We ran r²SCAN+rVV10 on PrH2I (#166) and found that its field gradient Vzz (I) is 7.57 ×10²¹ V/m², its field gradient's asymmetry (I) is 0.00, its quadrupole coupling size (I) is 126 MHz and its highest NQR line (I) is 37.8 MHz.
We ran r²SCAN+rVV10 on CsTbSiS4 (#19) and found that its shear modulus is 15.1 GPa, its Young's modulus is 38.5 GPa, its Poisson ratio is 0.27, its density is 4.02 g/cm³, its hydrostatic bulk modulus is 27.9 GPa and its universal anisotropy index is 1.1. As measured, CsTbSiS4 (orthorhombic) has a density of 3.966 g/cm³ (X-ray density).
We ran r²SCAN on orthorhombic strontium palladium zinc silicide (SrPdZn$_2$Si) (Imm2) and found that its states at the Fermi level is 0.42 per eV per atom.
When the 99Ru Mössbauer parameters of orthorhombic ScRuAuZn intermetallic (Pmmm) is calculated with r²SCAN, the isomer shift against Ru metal (Ru) is -0.51 mm/s, the quadrupole coupling (Ru) is -0.60 mm/s, the field gradient Vzz (Ru) is -7.74 ×10²¹ V/m² and the field gradient's asymmetry (Ru) is 0.06.